Simulation summary

(10-10) hexagonal LaPd6As4 surface (P-6m2) by r2SCAN meta-GGA => surface energy 0.7 J/m^2
CuMgInTe3 (C222) by HSE06 hybrid DFT => computed Eg 1.4 eV
C2/c ferrous metasilicate clinopyroxene by r2SCAN+U => net magnetic moment μ 0.0 μB per atom
Sb2Te2S (R-3m) by the single-layer tool (HSE06, on r2SCAN+rVV10's structure) => band gap Eg of an isolated single layer at the HSE06 level 1.15 eV